Computed values

| Compound | Space group | Theory | Result |
|---|---|---|---|
| PbFCl-type strontium chloride fluoride | - | r²SCAN shifted to the HSE06 gap | E_onset (direct absorption, α = 1/μm) 7.89 eV; calculated absorption edge offset above Eg 0.52 eV; E_onset (direct absorption, α = 10/μm) 8.31 eV; α_direct at λ = 589 nm 0.00 per μm; limiting efficiency of a 0.5-micrometre-thick solar cell based on the direct absorption spectrum 0.0 % |
| Nb₄Rh₅Ir | P-1, #2 | r²SCAN | L* 82; a* value 0.00; CIE 1976 b* coordinate 0.00; CIELAB chroma C* 0.00 |
| SrAu₂SiTe₄ | I222, #23 | r²SCAN+rVV10 shifted to the HSE06 gap | n∞ 3.08; electronic dielectric constant 9.48; refractive index at a wavelength of 589 nm 3.67; birefringence Δn at long wavelengths 0.427; Δn at 589 nm 0.813; E_onset (direct absorption, α = 1/μm) 1.62 eV |
| Nb2PtZn3 | P63/mmc | r²SCAN | N_4d(EF) of Nb in states/(eV·Nb atom) 1.37; N_5d(EF) of Pt in states/(eV·Pt atom) 0.39; N_3d(EF) of Zn in states/(eV·Zn atom) 0.022 |
| C16H12CoN8 | P-1 | HSE06 | calculated min. direct gap 3.39 eV |
| SrCaGe | P-62m, #189 | HSE06 | calculated electronic band gap 0.21 eV |
| BaMgTe₂ | Pnma, #62 | r²SCAN + SOC | r2SCAN+SOC band gap 1.52 eV |
| KLiZrTe₃ | P2₁/m, #11 | r²SCAN+rVV10 | mean atomic volume 31.3 A^3/atom |
| ZrCrP | Pnma, #62 | r²SCAN | avg. Bader vol. (Zr) 14.2 Å^3; avg. Bader vol. (Cr) 12.4 Å^3; avg. Bader vol. (P) 19.6 Å^3 |
| Pb3(AsO4)Br3 | R3m | r²SCAN+rVV10 shifted to the HSE06 gap | RI at 589 nm (polarization ⊥ c) 2.12; refractive index n in the crystallographic c direction at λ = 589 nm 2.00 |
| K₂HgF₅ | C2/c, #15 | r²SCAN | hole effective mass along c 0.87 m₀ |
| CdGe(PO₄)₂ | C2/m, #12 | r²SCAN shifted to the HSE06 gap | index of refraction along b at a wavelength of 589 nm 1.70; index of refraction at 589 nm along a principal axis tilted 25° from a 1.72; refractive index (589 nm, 25° from c) 1.75 |
| CsYSe₂ | P6₃/mmc, #194 | r²SCAN+rVV10 | electron band mass 0.50 m₀ |
| RbMnPO₄ | P2₁, #4 | r²SCAN+U shifted to the HSE06 gap | E_onset (direct absorption, α = 1/μm) 5.58 eV; calculated absorption edge offset above Eg 1.03 eV; E_onset (direct absorption, α = 10/μm) 7.02 eV; α_direct at λ = 589 nm 0.00 per μm; limiting efficiency of a 0.5-micrometre-thick solar cell based on the direct absorption spectrum 0.0 % |
| Cu₂ZnGa | Fm-3m, #225 | r²SCAN | L* 84; a* value -1; CIE 1976 b* coordinate -2; CIELAB chroma C* 2 |
| Ag2CrSe2F | Pmmn | HSE06 | calculated electronic band gap 0.46 eV |
| Ti₂Ir₃Al | Cmmm, #65 | r²SCAN | Ir–Al nearest-neighbor distance 2.63 angstrom; Ti–Ir nearest-neighbor distance 2.64 angstrom |
| SrRhZnIn | R3m | r²SCAN | real relative permittivity (n² − k²) at 633 nm -9.1; imaginary dielectric function ε2(633 nm) 15 |
| HgFeBr₄ | P-42c, #112 | r²SCAN+U+rVV10 | n-type DOS effective mass 0.35 m₀; Nc at 300 K 5.3e+18 cm^-3; energy separation to the next conduction band of the same spin 0.87 eV; hole eff. mass 2.0 m₀; hole DOS mass mdh 2.6 m₀; effective DOS Nv (T = 300 K) 1.1e+20 cm^-3 |
| Ba2Fe2Ge2N | C2/m | r²SCAN | Fe–N nearest-neighbor distance 1.80 angstrom; Fe–Ge nearest-neighbor distance 2.42 angstrom; Ba–N nearest-neighbor distance 2.92 angstrom |
| Sr₃SbP | P2₁/c, #14 | r²SCAN+rVV10 | C46 3.0 GPa |
| Cs₂LiPaSe₄ | P2/m, #10 | r²SCAN+rVV10 | Pa–Se nearest-neighbor distance 2.69 angstrom; Li–Se nearest-neighbor distance 2.83 angstrom; Cs–Se nearest-neighbor distance 3.52 angstrom |
| SrCuAl₂ | R3m, #160 | r²SCAN | avg. Bader vol. (Sr) 22.1 Å^3; avg. Bader vol. (Cu) 27.7 Å^3; avg. Bader vol. (Al) 21.0 Å^3 |
| TaNb₄Rh₅ | P4/mmm, #123 | r²SCAN | calculated electronic band gap 0.00 eV |
| NiAmAtO6 | P312 | r²SCAN+U | mean atomic volume 13.0 A^3/atom |
| C₃₀H₃₀N₂O₁₆Y₂ | P-1, #2 | r²SCAN+rVV10 | formation energy from the elements -0.66 eV atom⁻¹ |
| Pb3GeSe4 | R3m | r²SCAN+rVV10 | electron band mass 0.17 m₀ |
| FePt₂ | Immm, #71 | r²SCAN | mean ε2 over 800–2500 nm (interband only, no Drude term) 35 |
| Sc₄PdAg₂Ga | R-3m, #166 | r²SCAN | C11 150 GPa; C12 75.3 GPa; C13 62.3 GPa; C33 163 GPa; C44 34.9 GPa; C14 -14.0 GPa |
| Sr2IrC | Immm | r²SCAN+rVV10 | number of electrons in occupied 5d states per Ir atom 8.0; occupied Ir 5d band center relative to the Fermi level -2.63 eV; number of electrons in occupied 2p states per C atom 3.6; occupied C 2p band center relative to the Fermi level -3.34 eV |
| Ba₂Ru₂Si₂C | C2/m, #12 | r²SCAN | Drude plasma frequency 3.15 eV; rms band velocity at the Fermi level 5.12 ×10⁵ m/s; product of electrical resistivity ρ and carrier mean free path λ 26.4 ×10⁻¹⁶ Ω m²; ωp,min 2.06 eV; largest principal plasma frequency 4.12 eV; resistivity–mean free path product along the best axis 16.5 ×10⁻¹⁶ Ω m² |
| SrCu3S3 | R-3 | r²SCAN | rigidity modulus 28.1 GPa; elastic modulus 74.0 GPa; Poisson ratio (ν) 0.32; theoretical density 4.64 g cm⁻³; bulk modulus B 67.3 GPa; elastic anisotropy index Aᵁ 0.57 |